crystal	case	method	⟨r(Bi–O_lig)⟩ [Å]	mean bismuth–oxygen distance for coordinated OH⁻ [Å]	mean bond length ⟨Bi–Ow⟩ [Å]	number of hydrogen bonds donated to outer-sphere water molecules	number of hydrogen bonds donated to the solute by outer-shell water molecules
aqueous [Bi(HO2)(OH)(H2O)3]⁺	roughly square pyramidal, singlet, ligand bound by 1 O, protonated at O; ligand, in any protonation state: peroxide	B3LYP-D4/C-PCM with 12 explicit outer waters	2.231	2.143	2.521	8	5